Simulation summary

Compound & Symmetry & Case & Method & Remark & Result \\
\hline
Ta2Nb4AsP5 & Imm2 & +3% uniaxial strain along [001] & PBEsol & - & strain energy per atom 8.086 meV per atom; uniaxial stress (tension positive) 5.670 GPa \\
trigonal Cu$_2$GaAlO$_4$ & P-3m1, no. 164 & +2% (0001) biaxial strain, out-of-plane dimension fixed & SevenNet-l3i5 (machine-learned potential) & - & strain energy per atom 8.249 meV per atom; average in-plane stress (tensile positive) 5.887 GPa \\
Pb2SSe & C2/m & +3% biaxial strain in the (001) plane & PET-MAD-S 1.6 (machine-learned potential) & - & strain energy per atom 13.65 meV per atom; average in-plane stress (tensile positive) 2.528 GPa \\
tetragonal PbSn$_4$Se$_5$ & I4/mmm, no. 139 & -1.2% [100] uniaxial strain & PET-OMAD-S (machine-learned potential) & - & strain energy per atom 0.388 meV per atom; uniaxial stress (tension positive) -0.407 GPa \\
InGaAl2O6 & Cm & +3% biaxial strain in the (100) plane, other dimensions held & PBE & - & strain energy per atom 22.02 meV per atom; average in-plane stress (tensile positive) 10.20 GPa \\
sinoite (Si$_2$N$_2$O) & - & -1% biaxial strain parallel to (010) & PBEsol & - & strain energy per atom 2.408 meV per atom; average in-plane stress (tensile positive) -3.202 GPa \\
trigonal Al$_2$AsSb & P3m1, no. 156 & -3% (0001) biaxial strain, out-of-plane dimension fixed & PET-OMat-S (machine-learned potential) & - & strain energy per atom 22.40 meV per atom; average in-plane stress (tensile positive) -4.752 GPa \\
monoclinic GeSi$_{11}$ & Cm, no. 8 & -0.8% biaxial strain parallel to (001) & r²SCAN & - & strain energy per atom 1.626 meV per atom; average in-plane stress (tensile positive) -1.621 GPa \\
fcc Al & - & -2.4% biaxial strain parallel to (110) & LDA & doubtful: it includes the strain energy of another functional's geometry & strain energy per atom -0.987 meV per atom \\
orthorhombic W$_3$MoS$_8$ & Imm2, no. 44 & strained +1.5% in shear between [001] and [010] & GFN1-xTB (tight binding) & - & strain energy per atom 0.136 meV per atom; shear stress τ 0.165 GPa \\
wurtzite CuCl & - & +1.6% axial strain along [1-100] at fixed cross-section & LDA & doubtful: it includes the strain energy of another functional's geometry & strain energy per atom 13.89 meV per atom \\
Fe2PtPdNi2 & P2/m & +2.25% shear strain between [001] and [010] & MACE-MPA-0 (machine-learned potential) & - & strain energy per atom 1.431 meV per atom; shear stress τ 1.541 GPa \\